DFT results

Q: What does r²SCAN give for Ba2CaAu4Ga3 (space group P-4m2)?
A: The ρλ along the worst axis is 39.7 ×10⁻¹⁶ Ω m².

Q: What does r2SCAN+U give for CrHfVO6 (space group P42nm)?
A: The electron density-of-states effective mass is 1.2 m₀, the effective density of states in the conduction band at 300 K is 3.4e+19 cm^-3, the energy difference from the first conduction band to the next with the same spin is 0.01 eV, the separation between Ec↑ and Ec↓ is 0.47 eV, the hole effective mass is 2.9 m₀ and the hole DOS effective mass is 4.4 m₀.

Q: What does r²SCAN give for Sc4Ni2Cu3 (space group P-3m1)?
A: The spectral width of the hyperbolic regime is 0.00 eV and the average interband ε₂ between 800 and 2500 nm is 43.

Task: estimate the r2SCAN+rVV10 result for RbLaHg2Br8 (space group P-1).
Answer: mean net atomic charge of Rb from Bader analysis 0.87 e, mean net atomic charge of La from Bader analysis 2.02 e, mean net atomic charge of Hg from Bader analysis 0.72 e and mean net atomic charge of Br from Bader analysis -0.54 e